Simulation summary

Crystal  Symmetry  Method  Result
YAcUO6  P-31c, #163  r2SCAN with spin–orbit coupling  valence spin splitting 0.00 meV; valence spin splitting coefficient α 0.00 eV Å; conduction spin splitting 0.00 meV; conduction spin splitting coefficient α 0.00 eV Å
BaAg4Ge2  Cmmm, #65  r²SCAN  mean Bader basin volume (Ba) 25.8 Å³; mean Bader basin volume (Ag) 20.2 Å³; mean Bader basin volume (Ge) 22.0 Å³
C15H17AgN2O2S  P-1, #2  r2SCAN+rVV10  elastic constant (C11) 33.6 GPa; elastic constant (C12) 7.7 GPa; elastic constant (C13) 7.3 GPa; elastic constant (C22) 26.0 GPa; elastic constant (C23) 9.0 GPa; elastic constant (C33) 16.9 GPa
Ba2La2NiTe2O12  R-3, #148  r2SCAN+U  quadrupole coupling size (La) 22.1 MHz; highest NQR line (La) 4.74 MHz; field gradient Vzz (Ni) 0.113 ×10²¹ V/m²; field gradient's asymmetry (Ni) 0.50; quadrupole coupling size (Ni) 0.443 MHz; highest NQR line (Ni) 0.231 MHz